Crystal  Symmetry  Method  Calculated bandgap [eV]
AlAg  C2/m  DFT-PBE  0.0